With r²SCAN, we obtain for InNiCoSc in F-43m, no. 216 a largest sphere-integrated spin magnetic moment of 1.55 Bohr magnetons.
Calculations on Ni2GdSi2 in I4/mmm, no. 139 with r²SCAN yield a largest sphere-integrated spin magnetic moment of 7.10 Bohr magnetons.
With r²SCAN, we obtain for Cr2Rh9Zn in P4/mmm a largest sphere-integrated spin magnetic moment of 2.63 Bohr magnetons.
Calculations on FeMoP2 in P63/mmc, no. 194 with r²SCAN yield a largest sphere-integrated spin magnetic moment of 1.81 Bohr magnetons, an avg. spin splitting (VBM − 1 eV to VBM) of 0.028 eV, an average spin splitting within 1 eV above the conduction band minimum of 0.040 eV, a maximal spin polarization P of the charge current of 0.0 % and an altermagnetic stabilisation energy, min E_other − min E_AM of 4.5 meV per magnetic atom.
Calculations on CrLaC in P4/nmm, no. 129 with r²SCAN+rVV10 yield a largest sphere-integrated spin magnetic moment of 1.32 Bohr magnetons.
With r²SCAN, we obtain for MgAgSrF6 in P42nm, no. 102 a largest sphere-integrated spin magnetic moment of 0.59 Bohr magnetons and an altermagnetic stabilisation energy, min E_other − min E_AM of -3.8 meV per magnetic atom.
Calculations on BiMnO5P in P-1, no. 2 with r²SCAN+U yield a largest sphere-integrated spin magnetic moment of 4.21 Bohr magnetons.
Calculations on UCe2Li3S6 in C2/m, no. 12 with r²SCAN yield a largest sphere-integrated spin magnetic moment of 2.49 Bohr magnetons.